First-principles data

cubic RhSi in P213, holes
functional: r²SCAN + spin-orbit coupling
remark: The undoped crystal's own electrons and holes change the coefficient by 10 μV/K or more up to 10²¹ per cm³ at 300 K, up to 10²¹ at 600 K and up to 10²¹ at 900 K, and the second set's often at heavier doping and lower temperature too. Those values hang on the overlap, and on giving electrons and holes the same relaxation time. HSE06 gives these bands no gap
absolute Seebeck coefficient S(T = 600 K) at doping level N = 1e+18 cm⁻³: 23 μV K⁻¹
absolute Seebeck coefficient S(T = 600 K) at doping level N = 1e+19 cm⁻³: 23 μV K⁻¹
absolute Seebeck coefficient S(T = 600 K) at doping level N = 1e+20 cm⁻³: 28 μV K⁻¹
absolute Seebeck coefficient S(T = 600 K) at doping level N = 1e+21 cm⁻³: 56 μV K⁻¹

SrMnTeO6 in P312
functional: r²SCAN+U
Sr phonon band center: 129 cm^-1
Mn phonon band center: 351 cm^-1
Te phonon band center: 253 cm^-1
O phonon band center: 469 cm^-1

MgHgTe2 in Pmn21
functional: r²SCAN and r²SCAN+rVV10
remark: signs depend on the cell's orientation
optical-phonon contribution to the Pockels tensor element r13: 4.92 pm/V
optical-phonon contribution to the Pockels tensor element r51: 3.39 pm/V
optical-phonon contribution to the Pockels tensor element r23: -2.31 pm/V
optical-phonon contribution to the Pockels tensor element r42: -1.80 pm/V
optical-phonon contribution to the Pockels tensor element r33: 0.81 pm/V

Ag2SnSeS2 in Cmc21, electrons
functional: HSE06 + spin-orbit coupling
absolute Seebeck coefficient S(T = 900 K) at doping level N = 1e+18 cm⁻³: -400 μV K⁻¹
absolute Seebeck coefficient S(T = 900 K) at doping level N = 1e+19 cm⁻³: -214 μV K⁻¹
absolute Seebeck coefficient S(T = 900 K) at doping level N = 1e+20 cm⁻³: -79 μV K⁻¹